DFT results

antifluorite dilithium oxide was studied in GGA-PBEsol, where its calculated energy gap equals 4.88 eV. Experimentally, it has a band gap of 8.0 eV (single crystal).

aluminum orthotantalate (C2/m) was studied in HSE, where its calculated energy gap equals 5.76 eV.

Na2AlInSi4O12 (C2) was studied in PBE0, where its calculated energy gap equals 6.80 eV.

The (010) surface of W3Ge2Si4 (Fmm2) (20.6 Å film) was studied in DFT-LDA, where its calculated energy gap equals 0.00 eV.